First-principles data

a-SiBCN (8 at.% H, Si₂₈B₂₄N₅₄C₈H₁₀ supercell), one Ar atom
functional: transition-state theory on rev-vdW-DF2 on r²SCAN+rVV10 geometries
remark: not checked against measurements; the glass is a bond-switching model; uncertain by an order of magnitude or more; a real film may be far more permeable
base-10 logarithm of the dilute-gas permeability P in mol/(m s Pa) at 200 °C, median across 5 cells: -31.9
base-10 logarithm of the dilute-gas permeability P in mol/(m s Pa) at 400 °C, median across 5 cells: -26.6

amorphous SiO₂ (low density), one CO molecule, at one supercell's bottleneck, ringed by 9 Si and 9 O atoms and centred 2.6 Å from the nearest atom of the empty host, with a closest C–O contact of 2.75 Å
functional: transition-state theory on r²SCAN+rVV10
remark: not checked against measurements; the glass is a bond-switching model; uncertain by an order of magnitude or more; a real film may be far more permeable
common logarithm of that cell's permeation coefficient in mol/(m s Pa) for a dilute gas at 25 °C: -13.6
common logarithm of that cell's permeation coefficient in mol/(m s Pa) for a dilute gas at 200 °C: -13.8
common logarithm of that cell's permeation coefficient in mol/(m s Pa) for a dilute gas at 400 °C: -13.9
common logarithm of that cell's permeation coefficient in mol/(m s Pa) for a dilute gas at 900 °C: -13.8

hydrogenated a-C containing 36 atom % H (C₉₆H₅₄ supercell), one triplet O2 molecule, at the bottleneck of one cell, 21-membered C ring, centered 1.44 Å from the nearest atom of the unperturbed glass, shortest contact O–H 1.94 Å
functional: transition-state theory on r²SCAN+rVV10
remark: not checked against measurements; the glass is a bond-switching model; the search can miss sites where the gas takes an electron or reacts; may hold only below about 10^5 Pa; uncertain by an order of magnitude or more; a real film may be far more permeable
common logarithm of that cell's permeation coefficient in mol/(m s Pa) for a dilute gas at 25 °C: -31.9

amorphous hydrogenated silicon carbide (a-SiC:H) containing 42 at.% hydrogen (Si₄₀C₄₄H₆₀ model), one NO molecule, in the limiting constriction of one cell, whose centre lies 1.54 Å from the nearest atom of the undistorted network, shortest contact 1.98 Å for O···H
functional: transition-state theory on r²SCAN+rVV10
remark: not checked against measurements; the glass is a bond-switching model; the search can miss sites where the gas takes an electron or reacts; for the intact gas, which may also react with the glass; uncertain by an order of magnitude or more; a real film may be far more permeable
common logarithm of that cell's permeation coefficient in mol/(m s Pa) for a dilute gas at 25 °C: -42.7
common logarithm of that cell's permeation coefficient in mol/(m s Pa) for a dilute gas at 200 °C: -32.7
common logarithm of that cell's permeation coefficient in mol/(m s Pa) for a dilute gas at 400 °C: -27.6

p-OSG (SiCOH) with 2 CH3 per 3 Si (cell composition Si₂₇C₁₈O₄₅H₅₄), one CO2 molecule
functional: transition-state theory on PBE0-D3(BJ) on r²SCAN+rVV10 geometries
remark: not checked against measurements; the glass is a bond-switching model; may hold only below about 10^5 Pa; uncertain by an order of magnitude or more; a real film may be far more permeable; in some cells the gas only turns or shifts at the saddle, or the top is approximate, as no saddle converged, or a lower path may be missing, or one of the path's saddles is unconfirmed, so the barrier may be too low
base-10 logarithm of the dilute-gas permeability P in mol/(m s Pa) at 25 °C, median across 5 cells: -11.2

amorphous sp²-bonded BN, one Ar atom
functional: transition-state theory on r²SCAN+rVV10
remark: not checked against measurements; the glass is a bond-switching model; uncertain by an order of magnitude or more; a real film may be far more permeable; in some cells counted from a lower form of the glass, or one of the path's saddles is unconfirmed, so the barrier may be too low
base-10 logarithm of the dilute-gas permeability P in mol/(m s Pa) at 25 °C, median across 5 cells: -72.2
base-10 logarithm of the dilute-gas permeability P in mol/(m s Pa) at 200 °C, median across 5 cells: -50.7
base-10 logarithm of the dilute-gas permeability P in mol/(m s Pa) at 400 °C, median across 5 cells: -39.8

hydrogenated amorphous SiCN with 21 atomic percent hydrogen (simulated as Si₄₆N₃₂C₂₆H₂₈), one N2 molecule, at the bottleneck of one cell, ring of 8 Si, 4 C and 4 N atoms, centered 1.53 Å from the nearest atom of the unperturbed glass, shortest contact N–H 1.92 Å
functional: transition-state theory on r²SCAN+rVV10
remark: not checked against measurements; the glass is a bond-switching model; for the intact gas, which may also react with the glass; uncertain by an order of magnitude or more; a real film may be far more permeable
common logarithm of that cell's permeation coefficient in mol/(m s Pa) for a dilute gas at 25 °C: -44.1
common logarithm of that cell's permeation coefficient in mol/(m s Pa) for a dilute gas at 200 °C: -33.5
common logarithm of that cell's permeation coefficient in mol/(m s Pa) for a dilute gas at 400 °C: -28.1

a-SiOCN (11 at.% H, Si₄₀O₄₀N₁₈C₁₀H₁₄ supercell), one CO molecule
functional: transition-state theory on PBE0-D3(BJ) on r²SCAN+rVV10 geometries
remark: not checked against measurements; the glass is a bond-switching model; for the intact gas, which may also react with the glass; uncertain by an order of magnitude or more; a real film may be far more permeable; in some cells the barrier is only a lower bound for its path
base-10 logarithm of the dilute-gas permeability P in mol/(m s Pa) at 25 °C, median across 5 cells: -27.5
base-10 logarithm of the dilute-gas permeability P in mol/(m s Pa) at 200 °C, median across 5 cells: -22.9
base-10 logarithm of the dilute-gas permeability P in mol/(m s Pa) at 400 °C, median across 5 cells: -20.6

glassy Si₃N₄, one H2 molecule
functional: transition-state theory on PBE0-D3(BJ) on r²SCAN+rVV10 geometries
remark: not checked against measurements; a learned potential made the glass; for the intact gas, which may also react with the glass; uncertain by an order of magnitude or more; a real film may be far more permeable; in some cells the gas reacts beyond the saddle
base-10 logarithm of the dilute-gas permeability P in mol/(m s Pa) at 25 °C, median across 5 cells: -59.4
base-10 logarithm of the dilute-gas permeability P in mol/(m s Pa) at 200 °C, median across 5 cells: -42.4
base-10 logarithm of the dilute-gas permeability P in mol/(m s Pa) at 400 °C, median across 5 cells: -33.8
base-10 logarithm of the dilute-gas permeability P in mol/(m s Pa) at 900 °C, median across 5 cells: -25.2

borophosphosilicate glass with a 3:2:14 molar ratio of boron to phosphorus to silicon (model composition Si₂₈B₆P₄O₇₅), one N2 molecule
functional: transition-state theory on PBE0-D3(BJ) on r²SCAN+rVV10 geometries
remark: not checked against measurements; the glass is a bond-switching model; uncertain by an order of magnitude or more; a real film may be far more permeable
base-10 logarithm of the dilute-gas permeability P in mol/(m s Pa) at 25 °C, median across 5 cells: -32.3
base-10 logarithm of the dilute-gas permeability P in mol/(m s Pa) at 200 °C, median across 5 cells: -25.8
base-10 logarithm of the dilute-gas permeability P in mol/(m s Pa) at 400 °C, median across 5 cells: -22.5
base-10 logarithm of the dilute-gas permeability P in mol/(m s Pa) at 900 °C, median across 5 cells: -19.0

amorphous Si4O5N2, one Ar atom
functional: transition-state theory on r²SCAN+rVV10
remark: not checked against measurements; a learned potential made the glass; uncertain by an order of magnitude or more; a real film may be far more permeable
base-10 logarithm of the dilute-gas permeability P in mol/(m s Pa) at 25 °C, median across 5 cells: -50.7
base-10 logarithm of the dilute-gas permeability P in mol/(m s Pa) at 200 °C, median across 5 cells: -37.1
base-10 logarithm of the dilute-gas permeability P in mol/(m s Pa) at 400 °C, median across 5 cells: -30.2
base-10 logarithm of the dilute-gas permeability P in mol/(m s Pa) at 900 °C, median across 5 cells: -23.2

organosilicate glass (SiCOH) with CH2 as a quarter of its bridges (modelled as Si32C16O48H32), one NH3 molecule
functional: transition-state theory on r²SCAN+rVV10
remark: not checked against measurements; the glass is a bond-switching model; uncertain by an order of magnitude or more; a real film may be far more permeable; in some cells a lower path may be missing, or the top is approximate, as no saddle converged, or what the saddle joins is unconfirmed
base-10 logarithm of the dilute-gas permeability P in mol/(m s Pa) at 200 °C, median across 5 cells: -18.7
base-10 logarithm of the dilute-gas permeability P in mol/(m s Pa) at 400 °C, median across 5 cells: -17.4

glassy Si₂N₂O, one H2 molecule, diffusion bottleneck of a single cell, in an Si7N5O2 ring, centered 1.96 Å from the closest atom of the guest-free glass, closest contact d(H–O) = 1.99 Å
functional: transition-state theory on r²SCAN+rVV10
remark: not checked against measurements; a learned potential made the glass; uncertain by an order of magnitude or more; a real film may be far more permeable
common logarithm of that cell's permeation coefficient in mol/(m s Pa) for a dilute gas at 25 °C: -35.4
common logarithm of that cell's permeation coefficient in mol/(m s Pa) for a dilute gas at 200 °C: -27.3
common logarithm of that cell's permeation coefficient in mol/(m s Pa) for a dilute gas at 400 °C: -23.2
common logarithm of that cell's permeation coefficient in mol/(m s Pa) for a dilute gas at 900 °C: -18.9

amorphous Al2SiO5, one H2O molecule, at one cell's bottleneck, in a ring of 6 Al, 3 Si and 9 O atoms, centred 1.45 Å from the nearest atom of the undisturbed glass, closest contact H to O 1.65 Å
functional: transition-state theory on r²SCAN+rVV10
remark: not checked against measurements; a learned potential made the glass; bonds of the glass change; for the intact gas, which may also react with the glass; one of the path's saddles is unconfirmed, so the barrier may be too low; a lower path may be missing; uncertain by an order of magnitude or more; a real film may be far more permeable
common logarithm of that cell's permeation coefficient in mol/(m s Pa) for a dilute gas at 200 °C: -25.7
common logarithm of that cell's permeation coefficient in mol/(m s Pa) for a dilute gas at 400 °C: -22.9
common logarithm of that cell's permeation coefficient in mol/(m s Pa) for a dilute gas at 900 °C: -20.0

fluorosilicate glass (SiOF) with 7% F (modelled as Si36F8O68), one H2 molecule
functional: transition-state theory on r²SCAN+rVV10
remark: not checked against measurements; the glass is a bond-switching model; uncertain by an order of magnitude or more; a real film may be far more permeable
base-10 logarithm of the dilute-gas permeability P in mol/(m s Pa) at 25 °C, median across 5 cells: -17.3
base-10 logarithm of the dilute-gas permeability P in mol/(m s Pa) at 200 °C, median across 5 cells: -15.6
base-10 logarithm of the dilute-gas permeability P in mol/(m s Pa) at 400 °C, median across 5 cells: -14.6
base-10 logarithm of the dilute-gas permeability P in mol/(m s Pa) at 900 °C, median across 5 cells: -13.6

glassy Al₂O₃, one H2 molecule
functional: transition-state theory on rev-vdW-DF2 on r²SCAN+rVV10 geometries
remark: not checked against measurements; a learned potential made the glass; uncertain by an order of magnitude or more; a real film may be far more permeable
base-10 logarithm of the dilute-gas permeability P in mol/(m s Pa) at 25 °C, median across 5 cells: -51.4
base-10 logarithm of the dilute-gas permeability P in mol/(m s Pa) at 200 °C, median across 5 cells: -37.5
base-10 logarithm of the dilute-gas permeability P in mol/(m s Pa) at 400 °C, median across 5 cells: -30.5